Calculated properties

Compound, Symmetry, Case, observed, Theory, Result
rhombohedral CdZn₆O₇, "R3m, rhombohedral", -, -, DFT-r2SCAN, cell length a 3.253 Å; lattice constant c 56.60 Å; mass density 5.922 g cm⁻³; average nearest-neighbor distance ⟨dNN⟩ 1.975 Å
monoclinic TeO₂, "C2, monoclinic", -, TeO2 (P41212): density = 5.9 g/cm³, DFT-PBEsol, cell length a 7.027 Å; unit-cell parameter b 4.739 Å; lattice constant c 5.392 Å; mass density 5.926 g cm⁻³; average nearest-neighbor distance ⟨dNN⟩ 1.947 Å; lattice parameter β (conventional cell) 94.94 deg
tetragonal K₂PdH₂, "I4/mmm, tetragonal", -, -, DFT-r2SCAN, cell length a 4.099 Å; lattice constant c 12.29 Å; mass density 3.002 g cm⁻³; average nearest-neighbor distance ⟨dNN⟩ 2.132 Å; avg. distance from K to its 5 NNs 2.877 Å
KAuI2, P63/mmc, -, -, DFT-r2SCAN, cell length a 5.545 Å; lattice constant c 16.48 Å; mass density 3.708 g cm⁻³; average nearest-neighbor distance ⟨dNN⟩ 2.808 Å
CdHg3ZnS5, R3m, -, -, DFT-r2SCAN, cell length a 4.094 Å; lattice constant c 50.75 Å; mass density 6.357 g cm⁻³; average nearest-neighbor distance ⟨dNN⟩ 2.484 Å
tetragonal Al₅P₄As, "I4̄, tetragonal", -, -, DFT-r2SCAN, cell length a 8.714 Å; lattice constant c 5.512 Å; mass density 2.648 g cm⁻³; average nearest-neighbor distance ⟨dNN⟩ 2.378 Å; min. As–1NN distance 2.443 Å; longest center-to-vertex distance in the As coordination polyhedron 2.443 Å
ScFeIn, I4mm, -, -, DFT-PBEsol, cell length a 3.282 Å; lattice constant c 9.559 Å; mass density 6.954 g cm⁻³; average nearest-neighbor distance ⟨dNN⟩ 2.715 Å; avg. distance from Fe to its 14 NNs 2.974 Å
trigonal Hg₂PdCu₃, "P3̄m1, trigonal", -, -, DFT-r2SCAN, cell length a 4.383 Å; lattice constant c 5.426 Å; mass density 12.85 g cm⁻³; average nearest-neighbor distance ⟨dNN⟩ 2.656 Å
NaLi2P, R3m, -, -, DFT-r2SCAN, cell length a 4.259 Å; lattice constant c 14.72 Å; mass density 1.462 g cm⁻³; average nearest-neighbor distance ⟨dNN⟩ 2.540 Å
CuAu-ordered Ga₂AsSb, -, -, -, DFT-PBEsol, cell length a 4.167 Å; lattice constant c 5.889 Å; mass density 5.458 g cm⁻³; average nearest-neighbor distance ⟨dNN⟩ 2.523 Å
ScInAl2N4, R-3m, -1.2% biaxial strain in the (0001) plane, -, DFT-r2SCAN, cell length a 3.021 Å; lattice constant c 30.20 Å; mass density 5.631 g cm⁻³; average nearest-neighbor distance ⟨dNN⟩ 2.111 Å; min. In–1NN distance 2.274 Å; longest center-to-vertex distance in the In coordination polyhedron 2.274 Å
orthorhombic Cs₂Pd₃Se₄, "Fmmm, orthorhombic", -, -, DFT-HSE06, cell length a 6.575 Å; unit-cell parameter b 11.16 Å; lattice constant c 14.83 Å; mass density 5.499 g cm⁻³; average nearest-neighbor distance ⟨dNN⟩ 2.753 Å